Calculated properties

rVV10 gives an atomically thin sheet of monoclinic InSb5Te9 [#8] (1 layer) an energy of formation of -0.05 eV per atom.

DFT-r2SCAN predicts that CrCo5 [Cm] (remark: doubtful) has an energy of formation of 0.15 eV per atom.

PET-OMAD-S (machine-learned potential) predicts that Hf5CN4 [I4/mmm] has an energy of formation of -1.78 eV per atom.

DFT-HSE06 gives cubic Sr4Ba4SiGe3 [#215] an energy of formation of -0.50 eV per atom.